First-principles data

Compound; Space group; Functional; Remark; Result
Rh₃Nb₄O₁₄; P4₂/mnm, #136; r²SCAN; -; "elastic shear modulus 90 GPa; Young's modulus of elasticity 240 GPa"
KBa₃SrSiS₄; I4̄, #82; r²SCAN; -; V/N 33.0 Å^3/atom
CuMg15Ni16O32; I4/mmm; r2SCAN+U; -; V/N 9.2 Å^3/atom
GdAgGe28Te6Se24; Pm; r²SCAN; the magnetic order is undecided; magnetic moment 0.12 μB/atom